Computed values

- silanol-terminated SiO<sub>2</sub> (α-cristobalite, (101) face) with 4.9 single ≡Si–OH sites per nm², N atom (in C9H24N3O3Zr; bonded to 2 C and Zr; one of 3 alike) of the adsorbed product of the step O-Zr(NEtMe)3* + O3 → O-Zr(NEtMe)2(NMeCHMe-OOOH)* (earlier: Zr(NEtMe)4 binds at O-H and loses NEtMe as HNEtMe), adsorbed at a surface density of 0.61 × 10¹⁴ per cm²: r²SCAN on r²SCAN+rVV10 geometries (remark: the product may have lower forms) ground-state partial charge on N from Bader analysis -1.29 e, Bader charge of N with the core hole (hole charge included) -1.21 e, screening electrons gained by the adsorbate with the core hole (Bader count, which overstates charge transfer) 0.11, difference between the highest and lowest initial-state N 1s shifts of like atoms 0.30 eV
- hydroxylated monoclinic HfO2(-111), with 2.3 terminal OH and 2.3 bridging OH per nm², reaction O-H* + SiMeCl3 → O-SiMeCl2* + HCl (first ligand exchange), 1.31 nm² cell: r²SCAN+rVV10 zero-point correction to the activation barrier (from the start of the path) 0.00 eV, ΔE<sub>ZPE</sub> of the TS, referenced to infinitely separated reactants 0.03 eV, ZPE(separated products) − ZPE(separated reactants) -0.11 eV